| Formula | System | Theory | Remark | Result |
|---|---|---|---|---|
| wurtzite-type CoO(0001) surface with a bridging OH coverage of 5.7 nm⁻² (model of the native oxide of Co) | reaction O-H* + HfCl4 → O-HfCl3* + HCl at a full inhibitor layer of butanethiol (bound by BuSH + OH* → C4H9S* + H2O; 5.7 per nm²), less one molecule per cell,, lateral cell area: 1.40 nm² | r²SCAN+rVV10 | not checked against measurements | ΔE, separated reactants → separated products -0.10 eV |
| MoH(CO)(ads) → Mo(CO)(ads) + H(ads) on the Mo(110) surface | - | rev-vdW-DF2 | this method puts whole depositions too far uphill | reaction energy relative to isolated adsorbed species, without coadsorbate interactions 0.16 eV |
| surface reaction Ru(C2H5)(CO)2_ads → Ru(CO)2_ads + C2H5_ads over Ru(10-15) | - | r²SCAN+rVV10//rev-vdW-DF2 | this method puts whole depositions too far uphill | reaction energy relative to isolated adsorbed species, without coadsorbate interactions -0.08 eV |
| hydroxylated m-ZrO2(-111) surface (4.5 bridging OH/nm²) | reaction O-H* + Zr(NMe2)4 → O-Zr(NMe2)3* + HNMe2 (Zr(NMe2)4 = tetrakis(dimethylamido)zirconium) at a full inhibitor layer of (dimethylamino)trimethylsilane (bound by SiMe3(NMe2) + H* → SiC3H9* + C2H7N; 3.0 per nm²), less one molecule per cell,, lateral cell area: 1.33 nm² | rev-vdW-DF2//r²SCAN+rVV10 | not checked against measurements | reaction energy from the separated reactants to the adsorbed products -1.43 eV; ΔE, separated reactants → separated products -0.81 eV |
| amorphous Si3N4 with 4.3 NH2 and 4.3 NH per 100 Å² of surface | reaction N-H* + MoCl5 → N-MoCl4* + HCl at a full inhibitor layer of pivalic acid (bound by tBuCOOH + NH2* → C5H9O2* + NH3; 3.4 per nm²), less one molecule per cell,, lateral cell area: 1.16 nm² | HSE06-D3(BJ)//r²SCAN+rVV10 | not checked against measurements; its edge-sharing tetrahedra may be unusually reactive; one patch of a glass that a learned potential made; the slab has a lower form | ΔE, separated reactants → separated products -0.17 eV |
| OH-terminated amorphous HfO2 (6.7 OH nm⁻²) | reaction Hf(NMe2)4 → HfC8H24N4(H)* (in which the surface's O-H bond parts, with what it took from the surface in brackets; Hf(NMe2)4 = tetrakis(dimethylamido)hafnium) at a full inhibitor layer of 3-hexyne (bound by hexyne + H* → C6H11*; 2.5 per nm²), less one molecule per cell,, lateral cell area: 1.19 nm² | rev-vdW-DF2//r²SCAN+rVV10 | not checked against measurements; one patch of a glass that a learned potential made | reaction energy from the separated reactants to the adsorbed products -1.27 eV |
| the reaction CH2NH* → CH2* + NH* on Mo/Si-terminated tetragonal MoSi2(110) | - | rev-vdW-DF2 | not checked against measurements | reaction energy relative to isolated adsorbed species, without coadsorbate interactions -0.56 eV |
| adsorbate-free Si(001)-(2×1) | reaction Si3H8(g) → Si2H5* + SiH3* (dissociative adsorption; the two halves go to facing atoms of two dimer rows) at whichever two nearby dimer atoms give the lowest path (bare Si and bare Si), 2.36 nm² slab cell | rev-vdW-DF2//r²SCAN+rVV10 | not checked against measurements; a state with two lone dangling bonds may have a lower, spin-polarized form | energy of reaction, from isolated reactants to product -2.04 eV |
| Si0.5Ge0.5(100), with OH on each dimer's Si and H on its Ge, on alternate sides of the row | reaction BuSH → SBu* + H* (by S-H scission, opening one of the surface's Si-Ge bonds; BuSH = butanethiol), 1.22 nm² cell | optB88-vdW//r²SCAN+rVV10 | not checked against measurements; one random arrangement of the alloy | reaction energy from the separated reactants to the adsorbed products -0.87 eV |
| Co(0001) precovered with one monolayer of H in threefold fcc hollows | reaction H2 → H* + H*, lateral cell area: 0.84 nm² | RPBE//r²SCAN+rVV10 | not checked against measurements | reaction energy from the separated reactants to the adsorbed products 1.54 eV |
| MoO2(NH3)Cl2* dissociation to MoO2(NH3)Cl* and Cl* on the Mo/N termination of β-Mo2N(001) | - | RPBE//rev-vdW-DF2 | this method puts whole depositions too far uphill | reaction energy relative to isolated adsorbed species, without coadsorbate interactions 0.29 eV |
| TiI4* → TiI3* + I* on N/Ti-terminated TiN(100) | - | rev-vdW-DF2 | this method puts whole depositions too far uphill; an adsorbed state has a lower form, perhaps behind a barrier | reaction energy relative to isolated adsorbed species, without coadsorbate interactions -1.39 eV |
| OH-terminated amorphous SiO2 (4.1 OH nm⁻²) | reaction [C4H9O3P]H* + HfI4 → [C4H9O3P]HfI3* + HI at a full inhibitor layer of butylphosphonic acid (bound by BuPO3H2 + OH* → PC4H10O3* + H2O; 3.4 per nm²), less one molecule per cell,, lateral cell area: 1.45 nm² | ωB97M-V//r²SCAN+rVV10 | not checked against measurements; a chelated product may be lower; one patch of a glass that a learned potential made; the slab has a lower form | ΔE, separated reactants → separated products -1.46 eV |
| Cu2O(100) with 5.6 bridging OH/nm² (model of native copper oxide) | reaction Ru(EtCp)2 → C14H17Ru* + H* (by C-H scission; Ru(EtCp)2 = bis(ethylcyclopentadienyl)ruthenium) at a full inhibitor layer of acetic acid (bound by AcOH + OH* → C2H3O2* + H2O; 5.6 per nm²), lateral cell area: 1.43 nm² | rev-vdW-DF2//r²SCAN+rVV10 | not checked against measurements; other bonds change too | reaction energy from the separated reactants to the adsorbed products 1.78 eV |
| ZnF* → Zn* + F* on Rh(111) | - | RPBE//rev-vdW-DF2 | this method puts whole depositions too far uphill | reaction energy relative to isolated adsorbed species, without coadsorbate interactions 0.92 eV |
| clean (111) surface of copper | reaction MoO2Cl2 → MoO2Cl* + Cl* at a full inhibitor layer of acetic acid (bound by AcOH → C2H3O2* + ½ H2; 6.7 per nm²), less one molecule per cell,, lateral cell area: 1.48 nm² | rev-vdW-DF2//r²SCAN+rVV10 | not checked against measurements; the inhibitors move aside, over an unknown barrier | reaction energy from the separated reactants to the adsorbed products -0.78 eV |
| OH-terminated amorphous TiO2 (4.1 OH nm⁻²) | reaction O-H* + MoO2Cl2 → O-MoO2Cl* + HCl at a full inhibitor layer of 3-hexyne (bound by hexyne + H* → C6H11*; 2.7 per nm²), less one molecule per cell,, lateral cell area: 1.46 nm² | HSE06-D3(BJ)//r²SCAN+rVV10 | not checked against measurements; one patch of a glass that a learned potential made | reaction energy from the separated reactants to the adsorbed products -1.10 eV |
| reaction Ti(CH3)* + H* → Ti* + CH4* on Al-terminated γ-TiAl(110) | - | optB88-vdW//rev-vdW-DF2 | this method puts whole depositions too far uphill | reaction energy relative to isolated adsorbed species, without coadsorbate interactions 0.54 eV |
| splitting of adsorbed CH2NH2 into adsorbed CH2NH and one hydrogen adatom on the silicon-terminated (210) face of HfSi (axis lengths b < c < a) | - | optB88-vdW//rev-vdW-DF2 | not checked against measurements | reaction energy relative to isolated adsorbed species, without coadsorbate interactions -0.21 eV |
| *SiCl3N(CH3)2 → *N(CH3)2 + *SiCl3 on the Si-terminated (112) facet of tetragonal-phase WSi2 | - | optB88-vdW//rev-vdW-DF2 | not checked against measurements | reaction energy relative to isolated adsorbed species, without coadsorbate interactions -0.95 eV |
| the reaction TiCl* → Ti* + Cl* on Si-terminated C54-TiSi2(111) precovered with 8.8 Si per nm² | 1.36 nm² cell | optB88-vdW//rev-vdW-DF2 | this method puts whole depositions too far uphill | reaction energy relative to isolated adsorbed species, without coadsorbate interactions 0.90 eV |
| reaction W((CH3)3CN)* + O* → W(CH3C(CH2)(CH3)N)* + OH* on W(110) | - | r²SCAN+rVV10//rev-vdW-DF2 | this method puts whole depositions too far uphill; a bond is so stretched that an adsorbate may be little more than its pieces; a ligand is bound by another atom than usual | reaction energy relative to isolated adsorbed species, without coadsorbate interactions 1.11 eV |
| Al(C2H5)Cl(ads) → Al(C2H5)(ads) + Cl(ads) on Al-terminated Al3Ti(110) | - | RPBE//rev-vdW-DF2 | this method puts whole depositions too far uphill | reaction energy relative to isolated adsorbed species, without coadsorbate interactions 0.17 eV |
| reaction Pt(CH3)2(Cp)* → Pt(CH3)(Cp)* + CH3* on Si-terminated PtSi(011) (axes b < a < c) | - | r²SCAN+rVV10//rev-vdW-DF2 | this method puts whole depositions too far uphill; the surface itself rearranges | reaction energy relative to isolated adsorbed species, without coadsorbate interactions -1.32 eV |